DFT results

r2SCAN on r2SCAN+rVV10 geometries gives a surface Ta atom (bonded to H and 10 Ta, and to O of the adsorbate; 0.1 Å above the adsorbate-free surface's top heavy atom) beside reacted OH (split into O (on Ta) and H (on Ta)) on clean Ta(110) (θ = 0.81 nm⁻²) (remark: other products may be lower) a ground-state Bader charge of Ta of 0.56 e and a Q_Bader of Ta (final state, incl. core-hole charge) of -0.13 e.